Simulation summary

- C34H28S2 (space group P-1): r²SCAN+rVV10 Vzz(S) 16.8 ×10²¹ V/m², quadrupole asymmetry parameter for sulfur 0.65, S quadrupolar coupling magnitude 28.3 MHz, S NQR frequency ν_NQR (highest line) 15.1 MHz
- SrTcF6 (space group R-3m, No. 166): DFT (r2SCAN) Vzz(Sr) 3.96 ×10²¹ V/m², quadrupole asymmetry parameter for strontium 0.00, Sr quadrupolar coupling magnitude 29.2 MHz, Sr NQR frequency ν_NQR (highest line) 4.87 MHz, Vzz(Tc) -3.15 ×10²¹ V/m², quadrupole asymmetry parameter for technetium 0.00
- Si3CCl8 (space group P-1, No. 2): r²SCAN+rVV10 Vzz(C) -0.28 ×10²¹ V/m², quadrupole asymmetry parameter for carbon 0.37
- cubic BaVO3: r²SCAN+U Vzz(Ba) 0.00 ×10²¹ V/m², Vzz(V) 0.00 ×10²¹ V/m², Vzz(O) 4.61 ×10²¹ V/m², quadrupole asymmetry parameter for oxygen 0.00, O quadrupolar coupling magnitude 2.86 MHz, O NQR frequency ν_NQR (highest line) 0.857 MHz